Task: estimate the LDA result for the α-PbO$_2$ phase of TiO$_2$ with 3 hafnium in place of titanium per 8 formula units (one quasi-random cell, stress-free) (remark: the same calculation in r2SCAN+rVV10 missed its lab check; these methods wrongly put other TiO2 phases below rutile; the α-PbO2-type cell's phonons weren't tested).
Answer: energy difference ΔE relative to the rutile structure -41.6 meV per formula unit

Q: What does r2SCAN on r2SCAN+rVV10 geometries give for a Ti atom (bonded to 4 O, and to 2 Si of the surface) of intact adsorbed Ti(OMe)4 on bare Si(100) p(2×2) surface with tilted dimers (coverage 0.85 per nm²) (remark: less sure, as electrons probably drifted into a level that the hole pulls down)?
A: The Bader charge on core-ionised Ti, counting the hole's positive charge is 1.77 e and the ΔN$_{Bader}$ of the adsorbate (core-hole state minus ground state, overestimates charge transfer) is 0.86.

Q: What does r2SCAN-D4//ωB97X-D3(BJ) give for the gas-phase dissociative electron attachment e⁻ + Si(NMe2)3(NEtMe) → Si(NMe2)3⁻ + NEtMe (remark: not checked against measurements)?
A: The thermochemical reaction threshold ΔE(0 K) is 2.93 eV.

Q: What does RPBE give for tin on the Al sublattice at the Σ3 (112)[1$\bar{1}$0] symmetric tilt grain boundary in RuAl with the CsCl structure (1.15 solute atoms per nm²) (remark: not checked against measurements)?
A: The ΔE$_{seg}$, most stable site, referenced to the like site in bulk RuAl (negative for binding) is -0.12 eV.

Task: estimate the scalar-relativistic Hartree-Fock result for the Ge–Au pair (neutral atoms, isolated) (lowest electronic state found, head-on collision, by centre-of-mass energy) (remark: not checked against measurements).
Answer: closest-approach distance at 1000 eV 0.679 Å and closest-approach distance at 3000 eV 0.501 Å

Q: What does LAK on r2SCAN geometries give for an O atom (bonded to 1 In and 2 Zn; 1.82 Å from the defect) at interstitial H (charge -1; as a hydroxyl; nearest metals Zn at 2.5 Å, In at 2.6 Å, In at 2.6 Å, Zn at 2.9 Å and Ga at 3.0 Å) in amorphous In-Ga-Zn oxide (In:Ga:Zn = 2:2:1) (remark: such values missed their lab check; a learned potential made the glass; metals trap two of the electrons, and in HSE06 such forms are almost never as stable as charge +1; includes a lasting rearrangement of the glass)?
A: The ¹⁷O quadrupolar coupling constant C_Q is 4.03 MHz.

Q: What does ωB97M-V/SMD//B3LYP-D4 give for the aqueous cleavage of the Si-F bond of SiF3-F by HO2⁻ (keeping its O-O bond) (3 further explicit waters, etchant at 1 mol/L, associative path) (remark: this method missed its lab check; no saddle was found, so a constrained structure stands in for it)?
A: The electronic energy of TS1 (Si–O bond formation) relative to the isolated reactants is -19.2 kJ/mol.

Task: estimate the scalar-relativistic CCSD(T) result for the Ne–K pair (neutral atoms, isolated) (lowest electronic state found, classical scattering by the repulsive part of the potential, by centre-of-mass energy) (remark: not checked against measurements).
Answer: σ$_m$ at 100 eV 2.62 Å², σ$_m$ at 300 eV 1.38 Å², σ$_m$ at 1000 eV 0.643 Å² and σ$_m$ at 3000 eV 0.257 Å²

Q: What does rev-vdW-DF2 on r2SCAN+rVV10 geometries give for one CO molecule in amorphous SiO$_2$ with one OH group per six Si atoms (Si$_{36}$O$_{75}$H$_6$ model) (at one cell's bottleneck, centred 2.33 Å from the nearest atom of the undisturbed glass, closest contact C to O 2.58 Å) (remark: not checked against measurements; the glass is a bond-switching model; what the saddle joins is unconfirmed)?
A: The gas permeation barrier, taken as the maximum insertion energy along the easiest path through the glass with respect to the free gas is 0.45 eV and the diffusion barrier (highest point on the lowest-barrier path through the glass, relative to the lowest-energy site) is 0.74 eV.

Q: What does optB88-vdW on rev-vdW-DF2 geometries give for an ordered monolayer of the phosphonic acid C6H7O3P (R-PO(OH)2 → RPO3H* + ½ H2, R = phenyl) on bare W(110) (4.72 molecules per nm², 2 per cell) (remark: not checked against measurements)?
A: The SAM formation energy per molecule vs the unfunctionalized surface and gas-phase precursor (negative if exothermic) is -3.43 eV.

Task: estimate the HSE result for an N dangling bond (back-bonded to two Ga and one Al) near the Al$_2$O$_3$/Al$_{0.25}$Ga$_{0.75}$N(0001) interface (1.3 Å into the Al0.25Ga0.75N from interface 2, the N face, (000-1), of Al0.25Ga0.75N against Al2O3) (remark: one site in one model; this method failed its lab check on Si and SiC).
Answer: thermodynamic charge-state transition energy (0/-1) from the valence band top of Al$_{0.25}$Ga$_{0.75}$N 1.56 eV, E$_c$ − E(0/-1), Al$_{0.25}$Ga$_{0.75}$N 2.15 eV, (0/-1) charge transition level above the VBM of amorphous Al$_2$O$_3$ 2.59 eV and E$_{CBM}$(a-Al$_2$O$_3$) − ε(0/-1) 2.85 eV

Task: estimate the ωB97M(2)//PBE0-D3(BJ) result for the gas-phase reaction Al(N(CH3)2)2(CH3) → AlH(N(CH3)2)(CH3) + CH3NCH2 (remark: the same calculation in ωB97M-V missed its lab check).
Answer: Δ$_r$H(298 K) 165.9 kJ/mol

Task: estimate the HSE result for the S-adatom defect on free-standing monolayer SnS in the puckered phase (remark: not checked against measurements).
Answer: E$_{form}$ of the neutral defect relative to bulk α-S 0.28 eV, formation energy of the neutral defect under Sn-rich conditions 1.09 eV and formation energy of the neutral defect under S-rich conditions 0.28 eV

Task: estimate the DD-r2SCAN result for Sc at the B position (ScB) in BN (space group No. 216) (in its lowest form at each charge) (remark: not checked against measurements).
Answer: triply degenerate eigenvalue of the elastic dipole tensor (q = 0, > 0 for dilatation of the crystal) 34.6 eV

Q: What does DD-PBE0 give for interstitial H in amorphous In-Ga oxide (In:Ga = 2:1) (180-atom sample no. 4, Fermi level at the conduction band minimum, against ½H2) (remark: a learned potential made the glass; not checked against measurements)?
A: The formation energy at the most stable site in charge state +1 is -0.84 eV and the minimum formation energy across sites in the -1 charge state, excluding non-hydride configurations at -1 is 0.24 eV.

Q: What does r2SCAN+rVV10 give for wurtzite AlN alloyed with B and Y at 12.5% and 12.5% of the cation sites, respectively (stress-free, one quasi-random Al36B6Y6N48 cell, single domain)?
A: The clamped-ion term e33^(0) is -0.52 C m⁻², the internal-strain contribution to the piezoelectric constant e33 is 2.16 C m⁻² and the clamped-ion C33 is 440 GPa.